{"formula": "Zn2Mg2S3Te", "sg": "Amm2, orthorhombic", "case": "under 4 GPa", "xc": "r2SCAN", "remark": "without LO-TO splitting", "highest-frequency Γ mode without LO–TO splitting [cm-1]": 422}
{"formula": "SrNi2Si", "sg": "R-3m", "xc": "PET-OMat-S (machine-learned potential)", "c44 [GPa]": 14.69, "Poisson's ratio (Hill)": 0.312, "polycrystalline P-wave velocity [km/s]": 4.767, "transverse elastic wave velocity in the polycrystal [km/s]": 2.490, "elastic-constant Debye temperature TD [K]": 313.4}
{"formula": "Pb3HfO8", "sg": "Immm, orthorhombic", "xc": "PBEsol0", "V/N [Å³ per atom]": 13.2}
{"formula": "Al5In3P6As2", "sg": "R3m, rhombohedral", "xc": "r2SCAN", "harmonic average of the effective mass of holes over crystal directions [m_e]": 0.316}
{"formula": "ScNiRhSi2", "sg": "I-4m2", "xc": "PBEsol", "N(E) within ~0.2 eV of EF [states/eV per atom]": 0.599, "modulus of rigidity (Hill average) [GPa]": 73.48, "VRH-averaged elastic modulus E [GPa]": 192.2, "c11 [GPa]": 230.6, "c12 [GPa]": 115.1, "c13 [GPa]": 133.3}
{"formula": "IrLiS2", "sg": "R-3m, rhombohedral", "xc": "CAM-B3LYP", "calculated VBM–CBM gap [eV]": 5.06}
{"formula": "LaHTeSe", "sg": "Pm", "xc": "PET-MAD-S 1.6+D3(BJ) (machine-learned potential)", "V/N [Å³ per atom]": 26.8}
{"formula": "TlHg2LiSe4", "sg": "I-42m, tetragonal", "xc": "AM05", "remark": "doubtful: it includes the strain energy of another functional's geometry", "formation energy [eV atom⁻¹]": -0.41}